First-principles data

Sc2AuZn (Pmmn, #59) by r2SCAN meta-GGA -> real permittivity ε′ at 633 nm 0.82, imaginary part of the dielectric constant at a wavelength of 633 nm 13
C16H15FN4O (P-1, #2) by r2SCAN+rVV10 -> shortest H–N distance 1.01 Å, shortest C–H distance 1.08 Å, shortest C–O distance 1.23 Å, shortest C–N distance 1.31 Å, shortest C–F distance 1.36 Å, d_NN(C–C) 1.38 Å